harmonic transition-state theory on optB88-vdW//rev-vdW-DF2 predicts that the elementary step CH3CH(CH3)OH* → CH3C(CH3)OH* + H* on the Ru(0001) surface precovered by 1.9 chd nm⁻² (1.59 nm² cell, chd: 1,3-cyclohexadiene) (remark: the same calculation in rev-vdW-DF2 missed its lab check on clean surfaces' barriers; any barrier to entering the layer is left out; may be too fast, as any rise to the separated fragments isn't counted) has a log10 of the unblocked reaction probability per gas-surface encounter at 300 °C (no blocking by the layer) of -3.7.